First-principles data

GAM gives In3AlP3Bi (space group Cm, no. 8) a volume of 28 Å³/atom.
DFT-HSE06 predicts that Ti4Cu3Hg (space group I4/mmm, no. 139) has a formation energy of 0.1 eV/atom.